Computed values

| formula | symmetry | theory | total magnetic moment per atom [Bohr magnetons per atom] |
|---|---|---|---|
| Mn6AlBSb | P-6, #174 | DFT-PBE | 1.14 |